Simulation summary

With r²SCAN on HSE06 geometries, we obtain for Al on Ga's site next to interstitial N in wurtzite GaN (P63mc) (charge +1, spin 1, about Cs symmetry, nucleus: Ga with 4 N at 1.90 to 1.96 Å, 1.96 Å from the atom with the most spin, mean of 2 alike) (remark: the isotropic part lacks core polarization; in a test radical the isotropic part was over 25% off the all-electron value) an isotropic hf interaction constant a of ⁶⁹Ga of 47.7 MHz and a ⁶⁹Ga anisotropic hyperfine parameter b (A∥ = a + 2b) of 10.9 MHz.